TASK run on oxygen interstitial near the heterointerface of an amorphous HfO₂ film on amorphous Al₂O₃, 5.1 Å from interface 2 in a-Al₂O₃, bonded to 2 O for q = +2 and to 3 Al for q = -2 (remark: one site in one model; one charge is only metastable; the glass itself may hold the carrier; includes a wider rearrangement of the stack; the defect moves or rebonds away from this site; not converged with the cell's size; the same calculation in HSE06 missed its lab check) finished: transition level above valence band of amorphous HfO2 (-1/-2) = 0.16 eV
r²SCAN run on V_O–Cl complex near the a-HfO₂/a-SiO₂ interface, 5.5 Å from interface 1 on the amorphous HfO₂ side (remark: one site in one model; the glass itself may hold the carrier; includes a wider rearrangement of the stack; its depth differs with its charge; the same calculation in HSE06 missed its lab check) finished: transition level above valence band of amorphous HfO2 (0/-1) = 4.29 eV